{"formula": "neutral F-loss channel leading to rearranged SiF2(O2CH)⁻ in gas-phase DEA to SiF3(O2CH)", "xc": "r2SCAN-D4//ωB97X-D3(BJ)", "remark": "not checked against measurements", "thermodynamic threshold (T = 0 K) [eV]": 4.37}